Simulation summary

Formula; Space group; System; Theory; Remark; Result
GaAl3P4S12Se4; P1, triclinic; (001) in-plane biaxial strain of +0.5%; GLLB-SC; -; computed direct gap Eg,dir 3.783 eV
Mo2S2SeTe; -; sheet, in-plane εxx = εyy = +1.6%; LDA; doubtful; hole conductivity effective mass (directional harmonic mean) 1.547 m0